First-principles data

An argon interstitial (Ar_i) in CuAu-I Ga0.5Al0.5As (ordered alloy) was studied in HSE06, where its nearest-neighbour Ar–Al distance, charge state 0 equals 2.55 Å.